Relaxed structures from a DFT study of the etch step *GaBr + HBr(g) → *GaBr-Br + H (on 1 P), where Br is shared with Ga (HBr splitting its H-Br bond; once the site has reacted with 1 HBr) on bare GaP(110)

They can include metastable forms and reference structures, such as a clean host or a free molecule. Learned potentials proposed many of the starting structures, and made any amorphous part.

A slab (Br2Ga30H2P30), relaxed in r2SCAN+rVV10 with the first 24 atoms held:
64
Lattice="11.5331 0 0 0 10.8735 0 0 0 25" pbc="T T F"
P 1.923 1.507 6
P 5.767 1.509 6
P 9.61 1.507 6
P 1.922 6.945 6.001
P 5.767 6.945 6
P 9.611 6.945 6.001
Ga 0 0.376 6.609
Ga 3.845 0.375 6.609
Ga 7.688 0.375 6.609
Ga 0 5.812 6.609
Ga 3.845 5.813 6.609
Ga 7.689 5.813 6.609
Ga 1.923 2.694 8.055
Ga 5.767 2.695 8.055
Ga 9.611 2.694 8.055
P 0 4.058 8.123
P 3.844 4.06 8.124
P 7.689 4.06 8.124
Ga 1.922 8.131 8.055
Ga 5.767 8.131 8.055
Ga 9.611 8.131 8.055
P 0 9.496 8.125
P 3.844 9.496 8.125
P 7.689 9.496 8.125
P 5.763 1.349 10.02
P 1.919 1.371 10.032
P 9.617 1.369 10.044
Ga 11.53 5.437 10.043
Ga 3.843 5.457 10.039
Ga 7.693 5.451 10.044
P 9.618 6.825 10.046
Ga 7.702 10.869 10.043
P 1.914 6.825 10.05
P 5.768 6.834 10.056
Ga 0.005 10.857 10.071
Ga 3.825 10.857 10.068
Ga 5.757 2.746 11.908
P 11.529 4.037 11.944
P 3.827 4.058 11.944
Ga 1.917 2.665 12.014
Ga 9.617 2.667 12.034
P 7.702 4.047 11.954
Ga 1.911 8.135 12.05
Ga 9.653 8.131 12.041
P 0.011 9.539 12.02
P 3.827 9.52 12.004
P 7.702 9.47 11.96
Ga 5.738 8.139 12.063
Ga 7.869 0.296 13.497
Ga 3.845 5.8 13.469
Ga 7.689 5.807 13.461
Ga 11.529 5.777 13.467
Ga 3.648 0.134 13.82
Ga 0.041 0.276 13.754
P 5.76 1.278 13.791
P 1.908 1.62 14.084
P 9.638 1.551 14.135
P 1.915 6.897 14.08
P 5.77 6.919 14.098
P 9.611 6.919 14.082
H 5.865 2.152 14.898
Br 0.188 9.72 15.916
H 1.767 9.716 15.925
Br 3.659 9.727 15.897

A slab (Br2Ga30H2P30), relaxed in r2SCAN+rVV10 with the first 24 atoms held:
64
Lattice="11.5331 0 0 0 10.8735 0 0 0 25" pbc="T T F"
P 1.923 1.507 6
P 5.767 1.509 6
P 9.61 1.507 6
P 1.922 6.945 6.001
P 5.767 6.945 6
P 9.611 6.945 6.001
Ga 0 0.376 6.609
Ga 3.845 0.375 6.609
Ga 7.688 0.375 6.609
Ga 0 5.812 6.609
Ga 3.845 5.813 6.609
Ga 7.689 5.813 6.609
Ga 1.923 2.694 8.055
Ga 5.767 2.695 8.055
Ga 9.611 2.694 8.055
P 0 4.058 8.123
P 3.844 4.06 8.124
P 7.689 4.06 8.124
Ga 1.922 8.131 8.055
Ga 5.767 8.131 8.055
Ga 9.611 8.131 8.055
P 0 9.496 8.125
P 3.844 9.496 8.125
P 7.689 9.496 8.125
P 1.924 1.376 10.04
P 5.761 1.358 10.02
P 9.616 1.372 10.045
Ga 0.002 5.435 10.045
Ga 3.839 5.448 10.046
Ga 7.691 5.454 10.041
P 1.917 6.824 10.049
P 9.62 6.819 10.039
Ga 7.697 10.872 10.042
P 5.764 6.829 10.056
Ga 0.008 10.866 10.056
Ga 3.829 10.856 10.076
Ga 5.76 2.757 11.912
P 7.696 9.464 11.949
Ga 1.921 2.663 12.036
Ga 9.617 2.691 12.023
P 0.006 4.046 11.955
P 3.824 4.066 11.968
P 7.702 4.063 11.956
Ga 9.633 8.119 12.032
P 0.01 9.504 11.993
P 3.834 9.525 12.016
Ga 1.937 8.128 12.051
Ga 5.732 8.131 12.068
Ga 7.848 0.298 13.475
Ga 0.031 0.388 13.52
Ga 0.005 5.791 13.478
Ga 3.841 5.81 13.506
Ga 7.69 5.816 13.476
P 5.762 1.297 13.772
Ga 3.681 0.084 13.889
P 9.639 1.536 14.118
P 1.901 1.568 14.106
P 1.911 6.93 14.102
P 5.774 6.928 14.111
P 9.617 6.933 14.084
H 5.887 2.151 14.892
Br 3.877 9.807 15.94
H 3.99 1.153 16.876
Br 4.192 2.535 17.251

A slab (Br2Ga30H2P30), relaxed in r2SCAN+rVV10 with the first 24 atoms held:
64
Lattice="11.5331 0 0 0 10.8735 0 0 0 25" pbc="T T F"
P 1.923 1.507 6
P 5.767 1.509 6
P 9.61 1.507 6
P 1.922 6.945 6.001
P 5.767 6.945 6
P 9.611 6.945 6.001
Ga 0 0.376 6.609
Ga 3.845 0.375 6.609
Ga 7.688 0.375 6.609
Ga 0 5.812 6.609
Ga 3.845 5.813 6.609
Ga 7.689 5.813 6.609
Ga 1.923 2.694 8.055
Ga 5.767 2.695 8.055
Ga 9.611 2.694 8.055
P 0 4.058 8.123
P 3.844 4.06 8.124
P 7.689 4.06 8.124
Ga 1.922 8.131 8.055
Ga 5.767 8.131 8.055
Ga 9.611 8.131 8.055
P 0 9.496 8.125
P 3.844 9.496 8.125
P 7.689 9.496 8.125
P 5.773 1.36 10.032
P 9.62 1.37 10.049
Ga 3.835 5.442 10.048
Ga 11.517 5.448 10.033
Ga 7.701 5.451 10.042
P 1.914 6.815 10.043
P 5.765 6.81 10.041
P 9.614 6.834 10.036
Ga 7.702 10.867 10.043
Ga 3.835 0.01 10.056
P 1.921 1.381 10.058
Ga 0.012 10.861 10.063
Ga 5.758 2.777 11.911
P 11.52 4.08 11.938
P 3.845 9.419 11.907
P 7.682 9.436 11.934
Ga 1.924 2.73 12.018
Ga 9.617 2.697 12.023
P 3.836 4.091 11.956
P 7.707 4.082 11.968
Ga 9.64 8.113 12.047
P 0.038 9.48 11.994
Ga 1.928 8.041 12.087
Ga 5.759 8.046 12.072
H 3.818 10.211 13.081
Ga 7.829 0.244 13.466
Ga 0.011 0.336 13.538
Ga 0.023 5.789 13.516
Ga 7.69 5.832 13.513
Ga 3.867 5.576 13.776
P 5.872 1.471 13.898
P 9.614 1.5 14.103
P 1.946 6.89 14.134
P 5.764 6.926 14.125
P 9.63 6.942 14.1
P 1.615 1.852 14.165
H 6.471 2.434 14.743
Ga 3.716 1.47 14.999
Br 4.043 3.931 15.724
Br 3.949 0.213 16.901
